First-principles data

Calculations on a Sn_La center in A-type La₂O₃ (charge 0, spin 1/2, about C3v symmetry, nucleus: La with 7 O at 2.40 to 2.74 Å, 5.63 Å from the atom with the most spin, mean of 3 alike) with HSE (remark: this charge is never the stable one; the isotropic part lacks core polarization) yield a ¹³⁹La A-tensor principal component (smallest in magnitude) of 12.2 MHz, a lanthanum-139 principal hyperfine constant A_2 (second largest in magnitude) of 12.4 MHz and a principal ¹³⁹La hyperfine coupling of largest magnitude of 16.7 MHz.

With HSE, we obtain for an Y_Al-La_Al pair in corundum (Al₂O₃) (charge -1, spin 1/2, about C1 symmetry, nucleus: La with 9 O at 2.18 to 3.06 Å, part of the defect, 3.37 Å from the atom with the most spin) (remark: hardly checked against measurements for such a metal; the isotropic part lacks core polarization) a ¹³⁹La A-tensor principal component (smallest in magnitude) of 109 MHz, a lanthanum-139 principal hyperfine constant A_2 (second largest in magnitude) of 123 MHz and a principal ¹³⁹La hyperfine coupling of largest magnitude of 139 MHz.